Calculated properties

formula & symmetry & system & method & remark & result \\
\hline
F-bearing amorphous SiO$_2$, rearranged & - & one impact of a neutral 25 eV Kr atom, incidence normal to the surface, impact site 0.1 Å from the uppermost Si atom, passing 0.89 Å from F sitting 0.8 Å above the top and 0.10 Å from Si sitting 0.4 Å below the top, target at 0 K & r2SCAN molecular dynamics & not checked against measurements; one trajectory, not a mean; a learned potential made the glass & number of bonds of the slab remaining broken among retained atoms, after relaxation 1; number of new slab bonds among the atoms that stay, after relaxing 2 \\
clean GaN (10-10) & - & reaction Ga(CH3)3(g) → Ga(CH3)2* + CH3* (dissociative adsorption; Ga(CH3)2 goes to the N atom and CH3 to the Ga atom) at two top atoms that face each other across a trough (bare Ga and bare N), 1.32 nm² surface cell & r2SCAN+rVV10 & - & Ga-N bond length of the newly formed bond in the product 1.95 Å; C-Ga bond length of the newly formed bond in the product 1.99 Å \\
β-trisilicon tetranitride & - & Hg-on-Si substitution (HgSi), charge +1, spin 3/2, about C1 symmetry, nucleus: N with 2 Si at 1.71 to 1.73 Å and 1 Hg at 2.06 Å, 3.45 Å from the atom with the most spin & PBEsol on HSE06 geometries & the ground state is unsure & a$_{iso}$(¹⁴N) 3.09 MHz; ¹⁴N anisotropic hyperfine constant b (A∥ = a + 2b) 4.48 MHz; ¹⁴N quadrupole coupling constant e²qQ/h 1.07 MHz; spin density integrated over the atom's Voronoi cell 0.384 electrons \\
layered hexagonal phase of AlN containing calcium at 16.7% and germanium at 16.7% of the cation sites, constrained to stay flat & - & σ = 0, single SQS configuration, Al$_{32}$Ca$_8$Ge$_8$N$_{48}$ & HSE06 on r2SCAN+rVV10 geometries & not checked against measurements & energy difference from the wurtzite phase, E − E$_{wurtzite}$ 301.7 meV per formula unit \\
AlAs (F-43m) with Cd replacing 3.12% of the Al atoms (6.8×10²⁰ cm⁻³) & - & neutral dopants arranged periodically, fixed undoped r2SCAN cell, without spin-orbit interaction & LAK on r2SCAN geometries & not checked against measurements & Bloch character of the unfolded band at the Fermi energy 63 %; relative Cd weight in the band's Fermi-surface states 7.6 %; wavefunction weight of the undoped band on the replaced atom at k$_F$ 0.6 % \\
clean Cu(100) & - & Si atom (in ClH2Si; bonded to 2 H and Cl, and to 4 Cu of the surface) of the adsorbed product of the step SiH2Cl2 → SiH2Cl* + Cl*, adsorbate coverage of 0.99 per nm² & RPBE ΔSCF on r2SCAN+rVV10 geometries & its lab check passed, but had no case like this; the product may have lower forms & Si 2p3/2 core-level binding energy (CLBE, Fermi-level reference, aligned to one measured peak) 100.51 eV \\
H$_3$PO$_4$ attack on an Al(NH$_2$)$_2$(NH$_3$)-NHAl(NH$_2$)$_2$(NH$_3$) cluster representing AlN with Al–N bond rupture in aqueous medium & - & 3 additional explicit waters, etchant concentration 1 mol/L, via initial coordination of the entering group to the metal & PBE0-D3(BJ)/SMD//B3LYP-D4 & this method missed its lab check; includes the metal's uptake of water; the metal may hold too few waters; forms with a further bridge, which can be much lower, were left out & complexation free energy at 25 °C (reactant complex minus separated reactants) -334.2 kJ/mol; Gibbs energy of activation Δ‡G for TS1 measured from the isolated reactants (formation of the Al-O bond, 25 °C) -316.2 kJ/mol; G(intermediate) − G(separated reactants) at 25 °C (bond intact, new non-aqua ligand on the metal) -373.5 kJ/mol; Gibbs free energy of TS2 (Al–N bond cleavage) relative to the separated reactants at 25 °C -322.8 kJ/mol; ΔG(separated reactants → product complex) at 25 °C -412.1 kJ/mol \\
alpha-Al2O3 & R-3c & Au on Al's site, charge -1, spin 1/2, about C1 symmetry, nucleus: O with 3 Al at 1.82 to 1.96 Å and 1 Au at 2.26 Å, 2.26 Å from the atom with the most spin & DD-PBE0 on HSE06 geometries & - & a$_{iso}$(¹⁷O) -56.1 MHz; ¹⁷O dipolar hyperfine coupling T (A∥ = a$_{iso}$ + 2T) -17.5 MHz; ¹⁷O nuclear quadrupole coupling e²Qq/h 2.15 MHz; spin density integrated over the atom's Voronoi cell 0.099 electrons \\
clean anatase TiO$_2$(101) & - & N atom (in C2H6N; bonded to 2 C, and to Ti of the surface) of the adsorbed product of the step Ta(NMe2)5 → Ta(NMe2)4* + NMe2*, adsorbate coverage of 0.86 per nm² & PBEsol ΔSCF on r2SCAN+rVV10 geometries & its lab check passed, but had no case like this; the product may have lower forms & N 1s binding energy (referenced to the vacuum level of the adsorbate-free surface, calibrated to one measured line) 403.16 eV \\
Cl loss from SiCl$_2$* to give SiCl* and Cl* on the Si-terminated (110) facet of Mo$_3$Si already carrying 14.8 F adatoms per nm² & - & surface cell area 1.35 nm² & rev-vdW-DF2 & this method missed its lab check on clean surfaces' barriers; the layer has a lower arrangement that the search missed; the barrier may be too high, as the path starts above the reactants' lowest state; the surface itself rearranges; counts from the reactant's rearranged layer; the top may be too high, as its layer is in a higher form than the reactant's; may include a further rebuilding of the surface; only an estimate, as no saddle converged & E$_{TS}$(covered) − E$_{TS}$(clean), both relative to the gas phase 1.60 eV \\
amorphous Ga-Zn-O with Ga:Zn = 1:2 & - & Zn atom (bonded to 4 O; 2.44 Å from the defect) at an O vacancy (charge +2; the missing O was bonded to 1 Ga and 3 Zn; nearest metals Zn at 2.3 Å, Zn at 2.4 Å, Zn at 2.7 Å, Ga at 3.0 Å and Ga at 3.5 Å) & LAK on r2SCAN geometries & such values missed their lab check; a learned potential made the glass & electric quadrupole interaction constant C_Q(⁶⁷Zn) 32.6 MHz \\
amorphous phase of In-Ga-Zn-O with 2:3:1 cation stoichiometry & - & mean spectrum of 8 random O atoms, undefected host, quenched structure no. 5, broadening width 1 eV, energies corrected to reproduce the experimental peak in ZnO & LAK with a full core hole on r2SCAN geometries & not checked against measurements; a learned potential made the glass & oxygen K-edge photoabsorption cross section at peak 1 of 2 0.96 Mb; σ$_{abs}$ at O K-edge peak 2 of 2 0.77 Mb \\
monoclinic gallium sesquioxide & - & C–Cl defect pair (CO–ClO), charge 0, spin 1/2, on the O site with 3 Ga at a mean 1.91 Å and the O site with 4 Ga at a mean 2.01 Å, about Cs symmetry, nucleus: Ga with 3 O at 1.84 to 1.88 Å and 1 C at 1.91 Å, 1.91 Å from the atom with the most spin & HSE06 & this charge is never the stable one; the isotropic part lacks core polarization & smallest-magnitude principal value of the ⁶⁹Ga hyperfine tensor -115 MHz; ⁶⁹Ga principal hyperfine coupling constant (second largest in magnitude) -134 MHz; ⁶⁹Ga A-tensor eigenvalue of largest magnitude -136 MHz \\
GeH$_2$(OH)-GeH$_3$/H2O etch reaction (germanium cluster model, Ge-Ge bond breaking, NH$_3$-assisted, aqueous) & - & plus 3 explicit H2O, etchant conc. 1 M, proceeding associatively & LC-ωPBE-D3(BJ)/SMD//B3LYP-D4 & this method missed its lab check; the change with temperature is unreliable; ωB97M-V's barriers for Ge and SiGe are far above those from measured etch rates & log₁₀(k$_{TST}$/s⁻¹) per bond (80 °C, [etchant] = 1 M) -6.4 \\
initially clean asymmetric-dimer Si(100)-p(2×2) with Br added to a coverage of 1.7 × 10¹⁴ atoms/cm² & - & recoil ejection of SiBr from the surface, one run with SiBr recoiling as a unit at an initial 16.93 eV along the outward normal, bound to the surface by 3 Si–Si bonds, its Si starting 2.08 Å below the uppermost atom, 1.18 nm² supercell at 0 K & r2SCAN molecular dynamics & - & magnetisation integrated within the SiBr group's atomic spheres at t = 9.5 fs 0.00 μ_B; magnetisation integrated within the SiBr group's atomic spheres at t = 19.47 fs 0.00 μ_B; magnetisation integrated within the SiBr group's atomic spheres at t = 29.74 fs 0.28 μ_B; magnetisation integrated within the SiBr group's atomic spheres at t = 40.39 fs 0.24 μ_B; magnetisation integrated within the SiBr group's atomic spheres at t = 53.41 fs 0.19 μ_B; magnetisation integrated within the SiBr group's atomic spheres at t = 65.24 fs 0.21 μ_B \\
diamond-cubic germanium & Fd-3m, no. 227 & Sb–Si defect pair (SbGe–SiGe), at the measured lattice, charge +1, atom: Sb with 1 Si at 2.58 Å and 3 Ge at 2.63 Å, part of the defect & r2SCAN ΔSCF & such values missed their lab check, which had only other elements; one k-point can split like atoms by about 0.3 eV & Sb 3d BE shift referenced to the antimony-on-germanium defect with charge +1 0.04 eV; initial-state component of the Sb 3d XPS chemical shift, referenced to antimony substituting for germanium in the +1 charge state 0.02 eV; final-state contribution to the Sb 3d core-level shift relative to Sb on the Ge site in charge state +1 0.02 eV \\
acid hydrolysis of the Si–O bond in the SiGe cluster model SiH(GeH$_3$)$_2$-OH by aqueous H$_3$O⁺ & - & plus 3 explicit H2O, etchant conc. 1 M, proceeding associatively & ωB97M-V/SMD//B3LYP-D4 & this method missed its lab check; probably too high, as the hydronium must stay beside the bond & electronic energy of the reactant complex relative to the isolated reactants -37.2 kJ/mol; electronic energy of the first saddle point (Si–O bond making with H transfer) relative to the separated-reactant asymptote -5.2 kJ/mol; E$_{elec}$ rel. to isolated reactants (INT, adduct) -15.1 kJ/mol; electronic energy of the second transition state (Si–O bond breaking with hydrogen transfer) with respect to the isolated reactants -4.9 kJ/mol \\
H-covered GaN(000-1) surface & - & neutral Y atom on Ga's site, H coverage of 3/4 monolayer, surface supercell of 1.05 nm² & r2SCAN+rVV10 & - & avg. Y-host bond length (Y in atomic layer 2) 2.20 Å; mean distance from yttrium in the sixth atomic layer to its bonded host neighbours 2.18 Å \\
gaseous NbF5(PMe3) & - & name: pentafluoro(trimethylphosphine)niobium & binary-encounter-Bethe (BEB) theory on Hartree-Fock orbitals with an ωB97M-V threshold & not checked against measurements & rate coefficient for ionization by electron impact (Maxwell–Boltzmann distribution, k_BT_e = 2 eV) 1.5e-16 m³/s; rate coefficient for ionization by electron impact (Maxwell–Boltzmann distribution, k_BT_e = 3 eV) 1.5e-15 m³/s; rate coefficient for ionization by electron impact (Maxwell–Boltzmann distribution, k_BT_e = 5 eV) 1.3e-14 m³/s; rate coefficient for ionization by electron impact (Maxwell–Boltzmann distribution, k_BT_e = 10 eV) 9e-14 m³/s \\
gaseous OsO2Cl & - & name: chlorodioxoosmium & binary-encounter-Bethe (BEB) theory on G0W0 levels//ωB97X-D3(BJ) & not checked against measurements & total electron-impact ionization cross section at 12 eV 0.228 Å²; total electron-impact ionization cross section at 15 eV 1.11 Å²; total electron-impact ionization cross section at 20 eV 3.49 Å²; total electron-impact ionization cross section at 30 eV 6.91 Å²; total electron-impact ionization cross section at 50 eV 9.98 Å²; total electron-impact ionization cross section at 70 eV 10.8 Å² \\
amorphous In-Zn-O with In:Zn = 5:1 & - & O atom (bonded to 4 In at 2.15 to 2.24 Å), defect-free quenched configuration #4 & r2SCAN with semicore states & such values missed their lab check; a learned potential made the glass & ¹⁷O quadrupole coupling constant (C_Q) 1.25 MHz \\
Ge-doped SrZrO$_3$ perovskite (1 Ge replacing Zr per 8 f.u.) & - & fully relaxed, space group P-1 & r2SCAN+rVV10 & not checked against measurements & mean strontium–ligand distance 2.701 Å; shortest nearest-neighbour bond length at Sr sites 2.481 Å; Sr effective coordination number 8.5; maximum displacement d$_{max}$ of Sr from its ideal site 0.16 Å; mean zirconium–ligand distance 2.087 Å; shortest nearest-neighbour bond length at Zr sites 2.063 Å \\
m-zirconium(IV) oxide & - & four-coordinate oxygen site & HSE06 & - & d(O–O) to the nearest O 2.54 Å; d(O–O) to the 2nd nearest O 2.58 Å \\
monoclinic hafnium(IV) oxide & - & N–vacancy defect pair (NO–VO), first O site 3-coordinate by Hf, mean 2.08 Å, second O site 3-coordinate by Hf, mean 2.08 Å, spin-only moments 0 μB (charge +3) and 1 μB (charge +2), charge +3 in a higher-lying local minimum & DD-r2SCAN & a lower electronic state was found; one charge is never the lowest (negative U); the host also self-traps holes; such values missed their lab check & vertical photoionization energy for hole emission from charge state +3 5.45 eV \\
reaction Hf(cyclo[CCHCHCHCH])(NH)* → Hf(NH)* + cyclo[CCHCHCHCH]* on Hf/N-terminated HfN(100) & - & - & harmonic transition-state theory on rev-vdW-DF2 & this method missed its lab check on barriers; a much lower path may exist; DFT didn't follow the whole path; the saddle is mainly another motion than the bond's breaking & log10 of the forward rate coefficient in s⁻¹ at 200 °C -9.6; log10 of the forward rate coefficient in s⁻¹ at 300 °C -5.7; log10 of the forward rate coefficient in s⁻¹ at 400 °C -3.0; 300 °C reverse rate constant per site at unit coverages, log10(k/s⁻¹) 5.6 \\
amorphous phase of In-Ga-Zn-O with 1:3:6 cation stoichiometry & - & O atom (bonded to 2 Ga and 1 Zn; 2.87 Å from the defect) at an O vacancy holding one H (charge +1; as H on metal; the missing O was bonded to 1 Ga and 3 Zn; nearest metals Zn at 1.7 Å, Zn at 2.1 Å, Ga at 2.7 Å, Zn at 2.7 Å and Ga at 3.5 Å) & LAK on r2SCAN geometries & such values missed their lab check; a learned potential made the glass & ¹⁷O quadrupole coupling constant (C_Q) 4.77 MHz \\
H_i in amorphous SnO$_2$ & - & sample #1 (156 atoms), Fermi level at the CBM, relative to ½H$_2$ & HISS & a learned potential made the glass; not checked against measurements; includes a lasting rearrangement of the glass & formation energy E$_f$ at the most favorable site for OH with two neighboring trapped electrons at charge -1 -1.05 eV \\
layered hexagonal (held flat) AlN with Mg on 8.33% of the cation sites and Hf on 8.33% of the cation sites & - & clamped to the wurtzite phase's (0001) plane at -1% biaxial strain, one quasi-random Al40Mg4Hf4N48 cell & HSE06 on r2SCAN+rVV10 geometries & not checked against measurements & highest occupied eigenvalue with the wurtzite film's set to zero (anion alignment) 1.26 eV; lowest unoccupied level with respect to that of the wurtzite film, using the anions for alignment 0.37 eV \\
single O vacancy in the near-interface region of an amorphous SiO$_2$/(010)-oriented β-Ga$_2$O$_3$ structure & - & 2.4 Å into the β-Ga2O3 from interface 1, at a site bonded to 4 Ga, Fermi level at the VBM of β-Ga2O3, against O2 molecules & HISS & one site in one model; not checked against measurements & formation energy for a defect charge of +2 -3.58 eV; formation energy for a defect charge of +1 0.86 eV; formation energy for a defect charge of 0 4.50 eV \\
amorphous SiOₓ with x = 1.5 (modelled as Si44O66) & - & reaction Si-O + HCl → Si-Cl + H-O of one molecule with one Si-O bond, at one 1.63 Å bond picked for a low product, with the attacked Si bonded to 4 O, and the leaving O to 2 Si at an angle of 153° to the bond & transition-state theory on r2SCAN+rVV10 & not checked against measurements; the glass is a bond-switching model; no tunnelling or back reaction & lg A at 900 °C (prefactor A in s⁻¹, incl. ZPVE contribution) 12.4 \\
amorphous phase of In-Ga-Zn-O with 2:1:3 cation stoichiometry & - & O atom (bonded to 1 In, 2 Ga and 1 Zn; 3.34 Å from the defect) at interstitial H (charge -1; as H on metal; nearest metals Zn at 1.7 Å, In at 1.9 Å, Zn at 2.9 Å, Zn at 3.4 Å and Ga at 3.5 Å) & HSE06 on r2SCAN geometries & such values missed their lab check; a learned potential made the glass; usually not the lowest form at this charge; includes a lasting rearrangement of the glass & ¹⁷O quadrupole coupling constant (C_Q) 2.58 MHz \\
amorphous Ga-Zn-O with Ga:Zn = 1:5 & - & O atom (neighbours Ga at 1.87 Å (which has 4 O), Zn at 1.89 Å (3 O), Zn at 1.99 Å (4 O), Zn at 2.37 Å (4 O); 2.66 Å from the defect) at an O vacancy (charge +2; the missing O was bonded to 1 Ga and 2 Zn; nearest metals Zn at 2.2 Å, Zn at 2.3 Å, Ga at 2.7 Å, Ga at 3.1 Å and Zn at 3.3 Å), spectral broadening 1 eV, measured ZnO peak used as the energy calibration standard & LAK with a full core hole on r2SCAN geometries & not checked against measurements; a learned potential made the glass; includes a lasting rearrangement of the glass & oxygen K-edge photoabsorption cross section at peak 1 of 2 1.03 Mb; σ$_{abs}$ at O K-edge peak 2 of 2 0.48 Mb \\